Calculated properties

[PBEsol on HSE06 geometries] monoclinic gallium sesquioxide, Os dopant on a Ga site (Os(Ga)), charge +1, spin 1, on the Ga site with 6 O at a mean 2.00 Å, about Cs symmetry, nucleus: Ga with 6 O at 1.91 to 2.16 Å, 3.14 Å from the atom with the most spin, mean of 2 alike: ⁶⁹Ga quadrupolar coupling constant CQ = 12.0 MHz, site spin magnetisation (Voronoi-cell integration) = 0.010 electrons
[hybrid DFT (HSE06)] alpha-Al2O3 in R-3c, C on O's site next to Ga on Al's site, charge 0, spin 1, about C1 symmetry, nucleus: Ga with 1 C at 1.90 Å and 5 O at 1.90 to 2.11 Å, part of the defect, 1.9 Å from the atom with the most spin: ⁶⁹Ga quadrupolar coupling constant CQ = -45.4 MHz, EFG asymmetry parameter η = 0.31, site spin magnetisation (Voronoi-cell integration) = 0.025 electrons, net s-electron spin within the atom's projector augmented-wave sphere = -0.004 electrons, p-projected spin magnetization within the atom's PAW sphere = 0.004 electrons, atomic d spin population ρd (PAW sphere) = 0.020 electrons
[r2SCAN on HSE06 geometries] hexagonal gallium mononitride, Re dopant on a Ga site (Re(Ga)), charge +1, spin 1/2, about Cs symmetry, nucleus: Ga with 4 N at 1.93 to 1.98 Å, 3.25 Å from the atom with the most spin, mean of 2 alike: ⁶⁹Ga quadrupolar coupling constant CQ = 15.0 MHz, site spin magnetisation (Voronoi-cell integration) = 0.001 electrons
[PBEsol on HSE06 geometries] MgO in Fm-3m, Ga on Mg's site next to Ti on Mg's site, charge -1, spin 1, about C2v symmetry, nucleus: Ga with 6 O at 2.18 to 2.43 Å, part of the defect, 2.74 Å from the atom with the most spin: ⁶⁹Ga quadrupolar coupling constant CQ = -11.3 MHz, site spin magnetisation (Voronoi-cell integration) = 0.002 electrons
[r2SCAN on HSE06 geometries] monoclinic ZrO2 in P21/c, Ga on Zr's site next to a vacancy of O, charge +2, spin 1/2, on the O site with 3 Zr at a mean 2.09 Å, about C1 symmetry, nucleus: Ga with 5 O at 1.92 to 2.03 Å, part of the defect, 1.97 Å from the atom with the most spin (remark: the sign means little, as η is near 1): ⁶⁹Ga quadrupolar coupling constant CQ = -15.4 MHz